Simulation summary

chalcopyrite-ordered InGaAs2, temperature: 300, bands: hse06, doping: 19 by Boltzmann transport at a constant relaxation time (r²SCAN's bands fitted to HSE06's, with spin-orbit coupling) => S (n_e = 10¹⁹ cm⁻³, T = 300 K, constant τ) -37 μV K⁻¹, m*_cond (10¹⁹ electrons/cm³, 300 K) 0.08 m_e, n-type complexity factor N_v*K* at room temperature and n = 10¹⁹ cm⁻³ 0.6, peak thermoelectric power factor (PF) for electrons at room temperature with a constant relaxation time of 10 fs 0.8 μW/(cm K²), doping-optimised n-type power factor along the most favourable axis at room temperature for a 10 fs scattering time 0.8 μW/(cm K²), n-type power factor anisotropy at room temperature (best-axis peak over worst-axis value at the same doping) 1.0